Calculated properties

Compound & Space group & Case & Functional & Remark & Result \\
\hline
the gas-phase dissociation NbFCl2⁻ → NbCl2 + F⁻ & - & - & ωB97M-V//ωB97X-D3(BJ) & not checked against measurements & D(0 K) 4.26 eV \\
amorphous TiO2 with 4.1 OH per nm² & - & reaction O-[C4H12NSi]* + MoCl5 → O-MoCl4* + [C4H12NSi]Cl* at a full inhibitor layer of bis(dimethylamino)dimethylsilane (bound by SiMe2(NMe2)2 + H* → SiC4H12N* + C2H7N; 2.0 per nm²), less one molecule per cell,, 1.46 nm² cell & HSE06-D3(BJ)//r2SCAN+rVV10 & not checked against measurements; one patch of a glass that a learned potential made & reaction energy before product desorption, relative to the separated reactants -1.21 eV \\
oxidative addition [Ir(Me-amd)(CO)] + HCl → [IrH(Me-amd)Cl(CO)] in the gas phase & - & Me-amd: N,N'-dimethylacetamidinate & ωB97X-D3(BJ) & - & q_Hirshfeld(Ir) in the first reactant 0.06 e; r(Cl-H) for the reacting bond of reactant 2 1.28 Å; BO_Mayer(Cl–H) of the reacting bond in reactant 2 0.99; Hirshfeld partial charge on the Cl atom of the second reactant -0.13 e \\
amorphous-phase InGaZnO4 & - & O vacancy (charge +1; the missing O was bonded to 1 In, 1 Ga and 1 Zn; nearest metals Ga at 1.7 Å, Zn at 2.1 Å, In at 2.2 Å, Zn at 2.8 Å and Zn at 3.0 Å) & HSE06 & not checked against measurements; a learned potential made the glass & E(q) − [E(q+1) + E(q−1)]/2 (positive means charge state q is never stable) 0.84 eV \\
otherwise clean Ge(001)-2×1 & - & reaction Cl* + H* → HCl(g) (recombinative desorption) at neighbouring atoms of two dimers in one row (Ge-Cl and Sn-H), 2.56 nm² cell & HSE06-D3(BJ)//r2SCAN+rVV10 & r2SCAN+rVV10 missed its lab check on barriers & activation barrier 1.17 eV; reverse reaction barrier relative to the adsorbed product state 0.22 eV; overall reaction barrier, maximum energy rise from any state to a subsequent state, including product desorption 1.32 eV \\
organosilicate glass (SiCOH) with one methyl group to each Si (modelled as Si22C22O33H66) & - & one CO2 molecule, at one cell's lowest site, centred 2.37 Å from the nearest atom of the undisturbed glass, closest contact O to H 2.54 Å & PBE0-D3(BJ) on r2SCAN+rVV10 geometries & not checked against measurements; the glass is a bond-switching model & ΔE_sol (free gas → dissolved state, negative if exothermic) -0.27 eV \\
(010) surface of fluorinated β-Ga2O3, 11.6 F atoms/nm² & - & reaction Ga* + 3 F* + HNMe2(g) → Ga vacancy + GaF2(NMe2)(g) + HF(g) at a top Ga atom (originally bonded to 3 F and 2 O), 1.37 nm² supercell & RPBE//r2SCAN+rVV10 & r2SCAN+rVV10 missed its lab check on which materials etch; the surface is metastable, as it has a lower form & overall reaction energy per removed atom 2.53 eV \\
bixbyite indium sesquioxide & - & N in an interstitial position, charge 0, spin 1/2, about C1 symmetry, nucleus: In with 6 O at 2.12 to 2.34 Å and 1 N at 2.13 Å, 2.13 Å from the atom with the most spin & DD-PBE0 on HSE06 geometries & the isotropic part lacks core polarization & A_iso(¹¹⁵In) -83.8 MHz; ¹¹⁵In dipolar hyperfine coupling T (A∥ = A_iso + 2T) -1.55 MHz \\
the gas-phase reaction SiH3(CF3) → SiH2(CF3) + H & - & - & a collision-limit estimate on CCSD(T)//PBE0-D3(BJ) & not checked against measurements & log10(k∞,max/s⁻¹) at 200 °C -25.7; log10(k∞,max/s⁻¹) at 300 °C -18.2; log10(k∞,max/s⁻¹) at 400 °C -12.9 \\
reaction Ru(tmm)(CO)3* + O* → Ru(tmm)(CO)2* + CO2* on Ru(0001) & - & tmm: trimethylenemethane & optB88-vdW//rev-vdW-DF2 & this method puts whole depositions too far uphill & reaction energy for separately adsorbed reactants and products 0.60 eV \\
the reaction Mo(OH)N* + H* → MoN* + H2O* on Mo/N-terminated β-Mo2N(001) & - & - & r2SCAN+rVV10//rev-vdW-DF2 & this method puts whole depositions too far uphill & reaction energy for separately adsorbed reactants and products 1.71 eV \\
initially bare monoclinic ZrO2(-111), after adsorbing 1.5 HF per nm² & - & reaction HF(g) → HF(surface, split or whole), 1.33 nm² cell & r2SCAN+rVV10 & not checked against measurements & integral reaction energy at this coverage, averaged from zero coverage -2.14 eV; mean ΔE_rxn from 0.8 nm⁻² up to this coverage -2.10 eV \\
Ta(NtBu)(NEt2)3 adsorbed on hydroxylated monoclinic HfO2(-111), with 2.3 terminal OH, 2.3 bridging OH and 2.3 H2O per nm² & - & molecular adsorption, coverage 0.57 nm⁻² & HSE06-D3//r2SCAN+rVV10 & not checked against measurements & adsorption energy E_ads (negative = exothermic) -1.55 eV \\
dissociative electron attachment to gas-phase CrI3 yielding I⁻ and CrI2 & - & - & B2GP-PLYP-D3(BJ)//ωB97X-D3(BJ) & not checked against measurements; spin-contaminated & thermodynamic energy threshold E_thr at 0 K -1.13 eV \\
fluorinated monoclinic ZrO2(-111), with 18.0 F per nm² & - & reaction ZrBr3* + F* + HBr(g) → ZrBr4* + HF(g) at a top Zr atom (originally bonded to already come out onto the surface, 6.4 Å from its site, and has 6 F), in a rebuilt form of the surface, 1.33 nm² cell & HSE06-D3(BJ)//r2SCAN+rVV10 & not checked against measurements; a state may be metastable; includes a rearrangement of the surface; the surface has many rebuilt forms, and lower ones may exist; the surface is metastable, as it has a lower form & ligand-uptake reaction energy 0.18 eV \\
otherwise H-covered Si(110) & - & reaction SiHCl3(g) → SiCl3* + H* (dissociative adsorption) at two bonded surface atoms (bare Si and bare Si), 1.25 nm² cell & r2SCAN+rVV10 & this method missed its lab check on barriers & barrier height referenced to the adsorbed state 0.55 eV; ΔETS with reactants at infinite separation as reference 0.17 eV; reverse activation barrier Ea(rev) 2.46 eV; energetic span of the reaction path (largest rise from any state to a later one) 0.55 eV \\
beta-trisilicon tetranitride & - & vacancy–H defect pair (V_Si–H_i), charge -3, Cs symmetry, atom: the defect's H, with 1 N as neighbours & r²SCAN & - & on-site IFC along the stiffest principal axis (rest of the lattice fixed) 37.0 eV/Å²; on-site force constant along the intermediate principal axis (all other atoms fixed) 4.48 eV/Å²; lowest eigenvalue of the single-atom Hessian (all other atoms frozen) 1.50 eV/Å²; harmonic ZPE(H) − ZPE(D) 86 meV \\
the reaction AlH3Cl* → AlH3* + Cl* on Al/Ir-terminated IrAl(110) & - & - & RPBE//rev-vdW-DF2 & this method puts whole depositions too far uphill; a bond is so stretched that an adsorbate may be little more than its pieces & reaction energy for separately adsorbed reactants and products 0.52 eV \\
4H-SiC (space group P6₃mc) in which Te replaces 6.25% of the C atoms (3.0×10²¹ cm⁻³) & - & periodic neutral impurity centers of 3m symmetry, hexagonal site with a first shell of 4 Si, pristine r2SCAN lattice vectors, non-SOC calculation & r²SCAN & not checked against measurements; another form is close in energy, and other methods may prefer it; the valence band edge is ill-defined & theoretical mean energy of the lowest impurity band in the gap (above the valence band edge) 0.30 eV; theoretical bottom of the lowest impurity band in the gap (above the valence band edge) -0.69 eV; theoretical top of the lowest impurity band in the gap (above the valence band edge) 1.09 eV; filling of the lowest impurity band in the gap 100 %; share on Te of the lowest impurity band in the gap 37 %; share on Te's neighbors of the lowest impurity band in the gap 18 % \\
gas-phase dissociative ionization e⁻ + TiCl(OEt) → Ti(OEt)⁺ + Cl + 2 e⁻ & - & - & CCSD(T)//ωB97X-D3(BJ) & not checked against measurements & thermodynamic energy threshold E_thr at 0 K 11.37 eV \\
wurtzite AlN & P63mc & Hf on Al's site & HSE06 & a lower state may be missing; a further charge may be stable; this method missed its lab check & maximum stable charge state 1 e \\
OBO* → BO* + O* on Rh(211) & - & - & optB88-vdW//rev-vdW-DF2 & the same calculation in rev-vdW-DF2 missed its lab check; the barrier may be too low, as DFT didn't follow the whole path & reaction barrier measured from the adsorbed reactant 1.57 eV \\
gas-phase reaction Sn(hmds)2 + HF → SnF(hmds) + SiMe3(NHSiMe3) & - & hmds: bis(trimethylsilyl)amido & transition-state theory on r2SCAN-D4//PBE0-D3(BJ) & not checked against measurements; the reactants first form a complex; the barrier from the reactants' complex may be much higher; at the collision or kT/h limit & base-10 logarithm of the per-molecule reaction rate in s⁻¹ at 200 °C and p(co-reactant) = 100 Pa 6.9 \\
CH3I on Si-terminated Mo3Si(110) & - & - & r2SCAN+rVV10//rev-vdW-DF2 & the same calculation in rev-vdW-DF2 missed its lab check & E_ads (negative if bound) -0.81 eV; ΔEf (vs. CH4(g), HI(g), H2(g)) -0.08 eV \\